Simulation summary

YbPt(CO3)2 [P-1]
functional: DFT-r2SCAN
total DOS at the Fermi energy calculated with SOC: 0.69 per eV per atom

LaNi2BiAs [P4/nmm]
functional: DFT-r2SCAN
total DOS at the Fermi energy calculated with SOC: 0.40 per eV per atom

ScRuPtAl [F-43m]
functional: DFT-r2SCAN
total DOS at the Fermi energy calculated with SOC: 0.07 per eV per atom
cohesive energy with SOC: 5.74 eV per atom

CrFePt2 [I-4m2]
functional: DFT-r2SCAN
total DOS at the Fermi energy calculated with SOC: 0.67 per eV per atom
cohesive energy with SOC: 4.91 eV per atom

Pr5Bi3 [P63/mcm]
functional: r²SCAN+rVV10
total DOS at the Fermi energy calculated with SOC: 0.83 per eV per atom

Ca6Fe2Sn7 [C2/m]
functional: DFT-r2SCAN
total DOS at the Fermi energy calculated with SOC: 0.31 per eV per atom

Ta3Cr2Ru [P4/mmm]
functional: DFT-r2SCAN
total DOS at the Fermi energy calculated with SOC: 0.42 per eV per atom
cohesive energy with SOC: 6.12 eV per atom

YAu6Zn6 [Immm]
functional: DFT-r2SCAN
total DOS at the Fermi energy calculated with SOC: 0.31 per eV per atom

WRhPt2 [Pmmn]
functional: DFT-r2SCAN
total DOS at the Fermi energy calculated with SOC: 0.73 per eV per atom
cohesive energy with SOC: 6.08 eV per atom

Au2InSb [Amm2]
functional: DFT-r2SCAN
total DOS at the Fermi energy calculated with SOC: 0.37 per eV per atom

FeTa2S4 [P-3m1]
functional: r²SCAN+rVV10
total DOS at the Fermi energy calculated with SOC: 0.30 per eV per atom
cohesive energy with SOC: 5.73 eV per atom

Tb4PtGa12 [Im-3m]
functional: DFT-r2SCAN
total DOS at the Fermi energy calculated with SOC: 0.19 per eV per atom

Y2AuAl2 [C2/m]
functional: DFT-r2SCAN
total DOS at the Fermi energy calculated with SOC: 0.51 per eV per atom

Cr2IrTe6 [C2/m]
functional: r²SCAN+rVV10
total DOS at the Fermi energy calculated with SOC: 0.51 per eV per atom

Pt2Ga3 [P-3m1]
functional: DFT-r2SCAN
total DOS at the Fermi energy calculated with SOC: 0.24 per eV per atom

TaCuAl2 [P4/mmm]
functional: DFT-r2SCAN
total DOS at the Fermi energy calculated with SOC: 0.25 per eV per atom
cohesive energy with SOC: 4.93 eV per atom

Sr8MgPt2 [C2/m]
functional: DFT-r2SCAN
total DOS at the Fermi energy calculated with SOC: 0.88 per eV per atom

Sc8GeP3Te4 [R-3m]
functional: DFT-r2SCAN
total DOS at the Fermi energy calculated with SOC: 0.40 per eV per atom

Sc4Rh2Ir [R-3m]
functional: DFT-r2SCAN
total DOS at the Fermi energy calculated with SOC: 0.58 per eV per atom
cohesive energy with SOC: 5.60 eV per atom

Hf2RuPt5 [Pbam]
functional: DFT-r2SCAN
total DOS at the Fermi energy calculated with SOC: 0.56 per eV per atom
cohesive energy with SOC: 6.49 eV per atom

ScAu2Zn2 [P21/m]
functional: DFT-r2SCAN
total DOS at the Fermi energy calculated with SOC: 0.32 per eV per atom

TiIr3Al2 [P4/mmm]
functional: DFT-r2SCAN
total DOS at the Fermi energy calculated with SOC: 0.33 per eV per atom
cohesive energy with SOC: 6.18 eV per atom

Cu4Au4Zn [I4/mmm]
functional: DFT-r2SCAN
total DOS at the Fermi energy calculated with SOC: 0.28 per eV per atom

In3Ga8Sn [R3m]
functional: DFT-r2SCAN
total DOS at the Fermi energy calculated with SOC: 0.46 per eV per atom

Ta5Ru6Ge [Immm]
functional: DFT-r2SCAN
total DOS at the Fermi energy calculated with SOC: 0.75 per eV per atom

Ir2Zn3Ga [C2/c]
functional: DFT-r2SCAN
total DOS at the Fermi energy calculated with SOC: 0.37 per eV per atom

Ni12Pt3Zn [P4/mmm]
functional: DFT-r2SCAN
total DOS at the Fermi energy calculated with SOC: 1.04 per eV per atom
cohesive energy with SOC: 4.57 eV per atom

PtSb2 [Pnnm]
functional: DFT-r2SCAN
total DOS at the Fermi energy calculated with SOC: 0.18 per eV per atom

Ca3GaAlSn2 [Imm2]
functional: DFT-r2SCAN
total DOS at the Fermi energy calculated with SOC: 0.26 per eV per atom

Ca2Au3Al2 [Cmcm]
functional: DFT-r2SCAN
total DOS at the Fermi energy calculated with SOC: 0.38 per eV per atom

Hf4MnRh3 [P4/mmm]
functional: DFT-r2SCAN
total DOS at the Fermi energy calculated with SOC: 0.56 per eV per atom
cohesive energy with SOC: 6.10 eV per atom

HfNi12Zn3 [P4/mmm]
functional: DFT-r2SCAN
total DOS at the Fermi energy calculated with SOC: 0.64 per eV per atom
cohesive energy with SOC: 4.27 eV per atom